Computed values

Mo–O scission in MoO₃ by NH₂OH(aq) (attacking atom: O, cluster model: MoO₂(OH)-OMoO₂OH), pathway with the entering group first bound to the metal, at 1 M etchant with 3 more explicit waters
functional: ωB97M-V/SMD//B3LYP-D4
remark: this method missed its lab check; includes the metal's uptake of water; the metal may hold too few waters; forms with a further bridge, which can be much lower, were left out
electronic complexation energy (reactant complex minus separated reactants): -109.9 kJ/mol
ΔE_elec of TS1 (Mo–O formation, H transfer) vs. separated reactants: -83.4 kJ/mol
electronic energy of the intermediate (bond intact, new non-water ligand on the metal) relative to separated reactants: -93.4 kJ/mol
E_elec(TS2, Mo–O breaking and H transfer) − E_elec(separated reactants): -52.8 kJ/mol
electronic energy of the exit-channel complex relative to the separated-reactant asymptote: -64.1 kJ/mol

aqueous-phase reaction of two molecules of HF with the low-k SiCOH model cluster Si(CH₃)(OH)₂–OSiH₃ that breaks the Si–O bond, 3 extra explicit H2O, [preassociated etchant] = 1 M, associative mechanism
functional: ωB97M-V/SMD//B3LYP-D4
remark: this method missed its lab check
electronic complexation energy (reactant complex minus separated reactants): -37.2 kJ/mol
electronic energy of transition state 1 (silicon–fluorine bond formation) referenced to the infinitely separated reactants: 2.7 kJ/mol
electronic energy of formation of the first intermediate (adduct) from the isolated reactants: -21.1 kJ/mol
TS2 electronic energy (3 × H transfer, vs. free reactants): -9.2 kJ/mol
relative electronic energy of the second intermediate (adduct, separated reactants set to zero): -25.3 kJ/mol
electronic energy of the silicon–oxygen bond cleavage transition state (TS3) referenced to the infinitely separated reactants: -22.7 kJ/mol

the aqueous cleavage of the Si-O bond of Si(OSiH3)(OH)2-OSiH3 (a cluster model of SiO2) by water, 3 further explicit waters, in pure water, associative path
functional: ωB97M-V/SMD//B3LYP-D4
remark: this method missed its lab check
electronic complexation energy (reactant complex minus separated reactants): -41.8 kJ/mol
electronic energy of transition state 1 (silicon–oxygen bond formation) referenced to the infinitely separated reactants: -4.3 kJ/mol
electronic energy of formation of the first intermediate (adduct) from the isolated reactants: -12.7 kJ/mol
TS2 electronic energy (2 × H transfer, vs. free reactants): 21.3 kJ/mol
relative electronic energy of the second intermediate (adduct, separated reactants set to zero): 18.5 kJ/mol
E_elec(TS3, H transfer) − ΣE_elec(isolated reactants): 16.4 kJ/mol

Ge-Ge bond-breaking attack of HF₂⁻(aq) on the GeH₂F-GeH₃ cluster model of germanium, 3 added explicit waters, c(etchant) = 1 mol/L, along the associative path
functional: ωB97M-V/SMD//B3LYP-D4
remark: this method missed its lab check
electronic complexation energy (reactant complex minus separated reactants): -27.7 kJ/mol
electronic energy of formation of the first intermediate (adduct) from the isolated reactants: -36.2 kJ/mol
electronic energy of the second transition state relative to the separated reactants (Ge-F forms, Ge-Ge breaks and H transfer): 78.9 kJ/mol
ΔE_el(separated reactants → IM2, bond broken and new group on the central atom): 60.2 kJ/mol
E_elec(TS3, H transfer) − ΣE_elec(isolated reactants): 70.8 kJ/mol
electronic energy of the exit-channel complex relative to the separated-reactant asymptote: -55.5 kJ/mol

the aqueous cleavage of the Si-Si bond of SiH(GeH3)2-SiH3 (a cluster model of SiGe) by F⁻, 3 further explicit waters, etchant at 1 mol/L, associative path
functional: ωB97M-V/SMD//B3LYP-D4
remark: this method missed its lab check
electronic complexation energy (reactant complex minus separated reactants): -24.9 kJ/mol
electronic energy of formation of the first intermediate (adduct) from the isolated reactants: -14.3 kJ/mol
ΔE_el(separated reactants → IM2, bond broken and new group on the central atom): 40.3 kJ/mol
electronic energy of the third transition state relative to the separated reactants (Si-O forms and H transfer): 56.4 kJ/mol
electronic energy of the exit-channel complex relative to the separated-reactant asymptote: -84.0 kJ/mol

aq. H₂O₂ oxidation of Ge(GeH₃)₂(OH)-SiH₃ (Ge-Si bond, SiGe cluster model), microsolvated by 3 additional H2O, c(etchant) = 1 mol/L, oxidation in multiple steps
functional: ωB97M-V/SMD//B3LYP-D4
remark: this method missed its lab check
electronic complexation energy (reactant complex minus separated reactants): -38.5 kJ/mol
ΔE_el(separated reactants → TS1, Si–O formation + 2 H transfers): 23.1 kJ/mol
electronic energy of the intermediate relative to the separated reactants (with the bond whole): -4.7 kJ/mol
electronic energy of the second transition state relative to the separated reactants (Ge-O forms, Ge-Si breaks, O-O breaks and 2 H transfers): 37.3 kJ/mol
electronic energy of the exit-channel complex relative to the separated-reactant asymptote: -493.1 kJ/mol

solution-phase oxidation by HO₂⁻ of the Ge–Si linkage in Ge(SiH₃)(OH)₂–SiH₃ (a cluster mimicking SiGe, with water as solvent), etchant conc. 1 M, multistep oxidation, 0 extra explicit H2O
functional: ωB97M-V/SMD//B3LYP-D4
remark: this method missed its lab check; with so few waters the separated reactants lie too high, so the etchant seems too reactive
electronic complexation energy (reactant complex minus separated reactants): -46.4 kJ/mol
electronic energy of transition state 1 (silicon–oxygen bond formation) referenced to the infinitely separated reactants: -47.6 kJ/mol
electronic energy of the first intermediate relative to the separated reactants (with the bond whole): -84.5 kJ/mol
electronic energy of the second intermediate relative to the separated reactants (with the bond broken and nothing in its place): -96.5 kJ/mol
electronic energy of the third transition state relative to the separated reactants (Ge-O forms and O-O breaks): -48.5 kJ/mol
electronic energy of the exit-channel complex relative to the separated-reactant asymptote: -538.8 kJ/mol

cleavage of the Al–Sb bond by HCl in water for the Al(OH)₂(H₂O)-SbH₂ cluster model of AlSb, 1 M pre-complexed etchant, +3 explicit H2O, new metal-ligand bond forms first
functional: ωB97M-V/SMD//B3LYP-D4
remark: this method missed its lab check; includes the metal's uptake of water; the metal may hold too few waters
electronic complexation energy (reactant complex minus separated reactants): -81.8 kJ/mol
electronic energy of transition state 1 (aluminum–chlorine bond formation) referenced to the infinitely separated reactants: -72.3 kJ/mol
electronic energy change from the separated reactants to the first intermediate (metal bearing a new group other than water, bond still intact): -82.2 kJ/mol
relative electronic energy of TS2 (Al-Sb scission, separated reactants as zero): -55.9 kJ/mol
electronic energy of the second intermediate relative to the separated reactants (with the bond broken and a new group other than water on the metal): -68.1 kJ/mol
E_elec(TS3, H transfer) − ΣE_elec(isolated reactants): -54.8 kJ/mol

H₃PO₄-mediated Si–N bond cleavage in the Si(OH)₃-NHSiH₃ cluster model of SiN_x in water, 3 added explicit waters, c(etchant) = 1 mol/L, along the associative path
functional: ωB97M-V/SMD//B3LYP-D4
remark: this method missed its lab check
electronic complexation energy (reactant complex minus separated reactants): -51.4 kJ/mol
electronic energy of transition state 1 (silicon–oxygen bond formation) referenced to the infinitely separated reactants: -36.5 kJ/mol
electronic energy of the adduct intermediate relative to the separated reactants: -80.9 kJ/mol
relative electronic energy of TS2 (Si-N scission, separated reactants as zero): -54.2 kJ/mol
electronic energy of the exit-channel complex relative to the separated-reactant asymptote: -109.3 kJ/mol

Si–O scission in Si(OH)₃-OH by H₃PO₄(aq), 3 added explicit waters, c(etchant) = 1 mol/L, along the associative path
functional: ωB97M-V/SMD//B3LYP-D4
remark: this method missed its lab check
electronic complexation energy (reactant complex minus separated reactants): -53.4 kJ/mol
electronic energy of transition state 1 (silicon–oxygen bond formation) referenced to the infinitely separated reactants: -15.3 kJ/mol
electronic energy of formation of the first intermediate (adduct) from the isolated reactants: -18.3 kJ/mol
electronic energy of the second transition state (hydrogen transfer) with respect to the isolated reactants: -6.7 kJ/mol
relative electronic energy of the second intermediate (adduct, separated reactants set to zero): -26.8 kJ/mol
electronic energy of the silicon–oxygen bond cleavage transition state (TS3) referenced to the infinitely separated reactants: -22.9 kJ/mol

silicon–carbon bond scission by the HF₂⁻ ion in water for SiC or SiCO modeled as the cluster Si(OH)F₂-CH₂SiH₃, 3 added explicit waters, c(etchant) = 1 mol/L, along the associative path
functional: ωB97M-V/SMD//B3LYP-D4
remark: this method missed its lab check
electronic complexation energy (reactant complex minus separated reactants): -39.8 kJ/mol
electronic energy of the first transition state relative to the separated reactants (Si-F forms and Si-O forms): 13.7 kJ/mol
electronic energy of formation of the first intermediate (adduct) from the isolated reactants: -32.0 kJ/mol
E_elec(TS2, Si–O breaking and H transfer) − E_elec(separated reactants): 2.7 kJ/mol
relative electronic energy of the second intermediate (adduct, separated reactants set to zero): -45.7 kJ/mol
relative electronic energy of TS3 (Si–F bond forming, separated reactants = 0): -11.7 kJ/mol

cleavage of the Y–O bond by H₂O₂ (O–O bond retained) in water for the Y(OH)₂(H₂O)-OY(OH)₂(H₂O) cluster model of Y₂O₃, pathway with the entering group first bound to the metal, at 1 M etchant with 3 more explicit waters
functional: ωB97M-V/SMD//B3LYP-D4
remark: this method missed its lab check; includes the metal's uptake of water; the metal may hold too few waters; forms with a further bridge, which can be much lower, were left out
electronic complexation energy (reactant complex minus separated reactants): -141.5 kJ/mol
electronic energy of transition state 1 (yttrium–oxygen bond formation) referenced to the infinitely separated reactants: -115.7 kJ/mol
electronic energy change from the separated reactants to the first intermediate (metal bearing a new group other than water, bond still intact): -126.5 kJ/mol
TS2 electronic energy (2 × H transfer, vs. free reactants): -95.1 kJ/mol
ΔE_elec (separated reactants → Int2, bond intact, new metal-bound group other than H2O): -154.5 kJ/mol
electronic energy of the yttrium–oxygen bond cleavage transition state (TS3) referenced to the infinitely separated reactants: -113.7 kJ/mol